DFT results

## SrBi₂Nb₂O₉ in Cmc2₁, #36
r2SCAN0 results
remark: without LO-TO splitting
top zone-centre optical mode: 930 1/cm